Calculated properties

[DFT (PBE)] Pd2HfGa (space group Fm-3m): shear modulus = 11.9 GPa, Young's modulus = 35 GPa